Calculated properties

We ran r2SCAN+rVV10 on NbPTe3Se [Cmmm] and found that its density is 6.59 g/cm³, its energy above competing phases is 173 meV/atom, its cohesive energy is 3.70 eV/atom and its states at Fermi level is 0.42 per eV per atom.

When La2FeTe4 [Immm] is calculated with r2SCAN+rVV10, the volume is 29.2 Å³/atom.